Task: estimate the DFT (r2SCAN) result for a $\mathrm{Cl_{O}}$ center (site 3 of 10) in YScSiO$_{5}$ (C2) (1 in every 20 substituted).
Answer: substitution energy 5.92 eV

Task: estimate the MACE-MPA-0+D3(BJ) (machine-learned potential) result for O substituting for N (next to 2 Al and 4 Ga) in Al2GaN3 (I4/mmm) (1 in 15).
Answer: substitution energy -2.34 eV

Q: What does DFT (PBEsol) give for Cl substituting for O in delafossite AgInO2 (R-3m) (1 in 14)?
A: The substitution energy is 2.00 eV.

Q: What does MS2 give for a $\mathrm{B_{Si}}$ center in hafnium silicate (HfSiO$_{4}$) (F$\bar{4}$3m) (1 in every 4 substituted) (remark: doubtful: it includes the strain energy of another functional's geometry)?
A: The substitution energy is 4.34 eV.